Calculations on orthorhombic B6Gd2Re (Pmma) with PBE yield a maximum local moment m_max of 6.89 μB, a saturation magnetization of 1.58 T, an unsigned degree of spin polarisation at E_F of 7 % and an energy gain of the FM state over the most stable alternative spin configuration of 12 meV per magnetic atom.
Calculations on rhombohedral KN2U (R-3m) with r²SCAN yield a maximum local moment m_max of 0.94 μB, a saturation magnetization of 0.00 T and an energy gain of the FM state over the most stable alternative spin configuration of -10 meV per magnetic atom.